First-principles data

Crystal  Symmetry  System  Functional  Result
anosovite-type Ta3N5  -  Ti_Ta, on the 4c site with 6 N neighbours at a mean 2.08 Å  HSE  distance between Ti and its nearest neighbor N in the +3 charge state 2.01 Å; Δr(Ti) from the lattice site, q = +3 0.20 Å
BN  F-43m  Ti on B's site  HSE  distance between Ti and its nearest neighbor N in the +1 charge state 1.80 Å; Δr(Ti) from the lattice site, q = +1 0.02 Å; distance between Ti and its nearest neighbor N in the 0 charge state 1.83 Å; Δr(Ti) from the lattice site, q = 0 0.02 Å; distance between Ti and its nearest neighbor N in the -1 charge state 1.87 Å; Δr(Ti) from the lattice site, q = -1 0.05 Å